[B1WC] LiAuH2 (R-3m): calculated direct band gap = 1.299 eV
[TASK] orthorhombic SnGeO₄ (Pmmm, orthorhombic), +1.5% uniaxial strain along [100]: calculated direct band gap = 2.279 eV
[hybrid DFT (HSE06)] Ca5OSe4 (I-4m2), on the lattice of Cd5OSe4: calculated direct band gap = 3.861 eV
[N12-SX] cubic BaSr₃O₄ (Pm3̄m, cubic), at 2 GPa: calculated direct band gap = 3.956 eV
[hybrid DFT (HSE06)] AgZn2InO4 (I-42m), -2% uniaxial strain along [110]: calculated direct band gap = 1.179 eV, energy relative to the unstrained structure = 1.507 meV per atom, uniaxial stress σ (positive in tension) = -1.747 GPa
[DD-PBE0] hexagonal ThTlInF₆ (P6̄, hexagonal), +3% biaxial strain in the (0001) plane, other dimensions held: calculated direct band gap = 4.572 eV
[HISS+SOC] triclinic Mo₃WO₁₂ (P1, triclinic), +3% biaxial strain in the (001) plane: calculated direct band gap = 3.471 eV, energy relative to the unstrained structure = -1.911 meV per atom, ⟨σ_∥⟩ (tension positive) = -1.308 GPa
[MS2] trigonal RbSnAs (P3m1, trigonal): calculated direct band gap = 0.570 eV
[hybrid DFT (HSE06)] La2Hf2O7 (Fd-3m), on the lattice of Lu2Hf2O7: calculated direct band gap = 5.904 eV
[AK13] RbO2Cl (Cmcm), on the lattice of KO2Cl: calculated direct band gap = 3.656 eV
[BLYP+D3(BJ)+SOC] Al5P3Sb2 (R3m): calculated direct band gap = 0.468 eV
[revPBE0] tetragonal RbLiSe (P4/nmm, tetragonal): calculated direct band gap = 4.205 eV